Computed values

- MoN [P63/mmc]: DFT-LDA density of states N(E) averaged over approximately EF ± 0.4 eV 0.420 states/eV per atom
- Al2Pd3 [I4/mmm], neutral Al vacancy, 25-atom cell: GGA-PBE density of states N(E) averaged over approximately EF ± 0.4 eV 0.383 states/eV per atom
- rock salt CHf, substitutional Sc on the Hf site, 1 out of 16: DFT-LDA density of states N(E) averaged over approximately EF ± 0.4 eV 0.151 states/eV per atom
- O9ReW2 [P-3m1], substitutional Ta on the W site, 16.7% Ta doping: GGA-PBE (remark: doubtful) density of states N(E) averaged over approximately EF ± 0.4 eV 0.124 states/eV per atom